(110)-oriented cubic ScPdAuZn surface in F-43m, t_film = 9.0 Å
functional: hybrid DFT (HSE06)
workfunction: 4.06 eV

(100)-oriented tetragonal Mg5Au3 surface in I4/mcm, t_film = 10.6 Å
functional: DFT (PBEsol)
workfunction: 3.98 eV

(100)-oriented orthorhombic TiVO4 surface in Pmma, t_film = 3.8 Å
functional: DFT (PBEsol)
remark: doubtful
workfunction: 4.79 eV

(110)-oriented tetragonal SrSc4Ni5 surface in P4/mmm, t_film = 6.8 Å
functional: DFT (PBEsol)
workfunction: 3.25 eV

Sc2FeAl4Ge2 in I4/mmm, (101) surface, 7.8 Å film
functional: DFT (PBEsol)
workfunction: 4.24 eV

(111)-oriented cubic AuGa2 surface in Fm-3m, t_film = 3.5 Å
functional: DFT (r2SCAN)
remark: doubtful
workfunction: 4.27 eV

(0001)-oriented hexagonal NbRu3 surface in P63/mmc, t_film = 4.3 Å
functional: DFT (PBEsol)
workfunction: 4.78 eV

TiF, sheet
functional: MVS
workfunction: 3.93 eV

(100)-oriented tetragonal Ti2NbAl5 surface in I4/mmm, t_film = 7.8 Å
functional: HISS
workfunction: 4.36 eV

Zr3Sn in Cmcm, (001) surface, 10.3 Å film
functional: MGGAC
workfunction: 4.18 eV

Ba3Pd7In2, (100) film, about 14 Å thick, orientation given in the ordered crystal's axes, with gallium in place of the outermost indium
functional: hybrid DFT (HSE06)
remark: doubtful: a label or description may not fit the structure that was computed
workfunction: 3.25 eV

(100)-oriented orthorhombic Al3B2As5 surface in Imm2, t_film = 5.6 Å
functional: DFT (PBEsol)
workfunction: 5.21 eV